First-principles data

| crystal | symmetry | functional | longest Ni bond length in the first coordination shell [Å] |
|---|---|---|---|
| B2CoFe2Ni | #28 | PBEsol | 2.672 |